Computed values

| Compound | Symmetry | Case | Method | Remark | Isotropic ²⁷Al HFCC [MHz] | Axial part b of the aluminum-27 hyperfine interaction (A∥ = A_iso + 2b) [MHz] |
|---|---|---|---|---|---|---|
| θ-Al2O3 | C2/m | Si(Al)-Si(Al) complex, charge +1, spin 1/2, on the Al site with 4 O at a mean 1.77 Å and the Al site with 4 O at a mean 1.77 Å, about Cs symmetry, nucleus: Al with 6 O at 1.86 to 2.00 Å, 3.31 Å from the atom with the most spin | HSE06 | this charge is never the stable one; the isotropic part lacks core polarization | 72.4 | 4.09 |
| wurtzite AlN | - | N(i)-N(i) complex, charge +1, spin 1/2, about C1 symmetry, nucleus: Al with 4 N at 1.87 to 1.88 Å, 2.76 Å from the atom with the most spin | HSE06 | the isotropic part lacks core polarization | 28.6 | 2.75 |